Computed values

According to r2SCAN+SOC, Au$_6$InSb [#25] (remark: doubtful: the k-mesh, or the interpolation on it, may be too coarse) has a density of states within about 0.2 eV of the Fermi level of 0.297 states/eV per atom.